[ensemble Monte Carlo (on r2SCAN's valleys corrected by HSE06)] LiIn2Al3S8 (R3m), bands: hse06, direction: fastest, kelvin: 300, field: 100, length: 50: electron v_avg from x = 0 to 50 nm under an applied field of 100 kV/cm = 2.01 10⁷ cm/s, Monte Carlo electron mobility along the field = 550 cm²/Vs
[r2SCAN+rVV10, harmonic] BaPrCuS3 (Cmcm, no. 63): min ω_opt(Γ) (r2SCAN, < 0 if imaginary) = 56 cm⁻¹, r2SCAN wavenumber of the highest optical mode at Γ excluding the non-analytical term = 324 cm⁻¹, min. cell-doubling phonon freq. (r2SCAN, imaginary as negative) = -23 cm⁻¹, largest imaginary phonon frequency (r2SCAN, given as negative, 0 if none) = -23 cm⁻¹, upper limit of the r2SCAN phonon spectrum = 325 cm⁻¹
[r²SCAN] Li2LaAlS4 (I-42m, no. 121): ΔHf = -1.78 eV per atom
[r2SCAN+rVV10] ordered BaSn2Te2.5S0.5 (P-3m1, no. 164): B0 = 43 GPa
[r2SCANh] Li4CdZnS4 (P-42m): average volume per atom = 18.1 Å³/atom
[HSE] NaBi4Mg2O4F9 (Cc, no. 9): theoretical energy band gap = 4.44 eV
[r2SCAN+rVV10] Bi2O5 (C2/c, no. 15): ρ = 8.87 g/cm³, energy above the convex hull of competing phases = 209 meV per atom, E_coh = 3.53 eV per atom
[r²SCAN] Li9Al10O19 (R3, no. 146): modulus of elasticity in shear = 93 GPa, Young's modulus of elasticity = 229 GPa
[r2SCANh] CdGaAlSiAs4 (I-4, no. 82): high-frequency dielectric constant = 9.85, lowest optical phonon frequency ω_opt(Γ) = 69 cm⁻¹, highest zone-centre phonon wavenumber with the longitudinal-optical (LO) correction = 411 cm⁻¹
[r²SCAN] PbGdFeTiO6(010) slab (Pc, no. 7): IP = 5.67 eV
[AMSET without the carriers' screening of phonons (r2SCAN's bands fitted to HSE06's, with spin-orbit coupling)] ScSiTe3 (R-3, no. 148), temperature: 600, bands: hse06, carriers: electrons, doping: 19: AMSET-calculated electron mobility μe at 600 K = 25 cm²/Vs, second-best-axis μn at 600 K computed with AMSET = 38 cm²/Vs, Fröhlich scattering fraction for electrons in the impurity-free crystal at 600 K = 97 %, polar optical phonon scattering rate of electrons in the pure crystal at 600 K = 92.3 per ps, electron drift mobility μ computed using AMSET at a carrier density of 10¹⁹ cm⁻³ and 600 K = 20 cm²/Vs, electron conductivity σn at 600 K (10¹⁹ electrons/cm³, AMSET) = 31 S/cm
[HSE] CaNiCo2O6 (P-31m), temperature: 300: c-axis κl at T = 300 K obtained by solving the BTE at the HSE06 level = 9.23 W m-1 K-1
[r²SCAN] Sr6Sn2N (Fm-3m): ΔHf = -0.76 eV per atom
[vdW-DF-cx] Ta2CS2 (P-3m1, no. 164): average volume per atom = 15.6 Å³/atom
[r²SCAN] Na2TiF6 (R3, no. 146): maximum thickness-mode coupling k_t² for longitudinal bulk acoustic waves = 1.4 %, largest d33 over all crystal orientations = 6.2 pC/N, largest e33 over all crystal orientations = 0.14 C/m², maximum effective transverse piezoelectric coefficient e31,f = 0.20 C/m², maximum piezoelectric voltage constant g33 = 142.4 mV m/N, (e31,f²/ε)_max = 0.9 GPa
[r²SCAN] Sc4AsSe3 (R-3m, no. 166): modulus of elasticity in shear = 55 GPa, Young's modulus of elasticity = 136 GPa
[r²SCAN] YCo2In (Fm-3m): maximum local moment m_max = 1.61 Bohr magnetons, μ0M = 0.00 T, abs((N_↑ − N_↓)/(N_↑ + N_↓)) at EF = 0.00 %, E(lowest non-FM order) − E(FM) = -152 meV per magnetic atom
[AMSET without the carriers' screening of phonons (r2SCAN's bands fitted to HSE06's, with spin-orbit coupling)] AgCu2VSe4 (P-42m, no. 111), temperature: 600, bands: hse06, carriers: holes, doping: 19: AMSET hole drift mobility at T = 600 K = 46 cm²/Vs, hole mobility μh at 600 K along the second-highest-mobility axis (AMSET) = 35 cm²/Vs, ratio of POP to total scattering rate for holes in the pristine crystal at T = 600 K = 87 %, intrinsic hole–polar-phonon scattering rate at 600 K = 42.2 per ps, hole drift mobility μ computed using AMSET at a carrier density of 10¹⁹ cm⁻³ and 600 K = 28 cm²/Vs, hole conductivity σp from AMSET (10¹⁹ holes/cm³, 600 K) = 44 S/cm
[r²SCAN] Li2CuVO4 (Pmn21), (110) surface: surface energy γ = 0.53 J/m²
[r²SCAN] ZrTa2N (P4/nmm): ΔHf = -0.94 eV per atom
[r²SCAN] Ba2LuTaS6(010) slab (P21/c, no. 14): IP = 6.02 eV
[r2SCAN+D4] HfCu(110) slab (P4/nmm, no. 129): workfunction = 4.29 eV
[r²SCAN] ScMgB4 (P6/mmm): electrical resistivity at 300 K = 10.9 μΩ·cm
[HSE] Li2PdH6 (Fm-3m, no. 225): theoretical energy band gap = 2.96 eV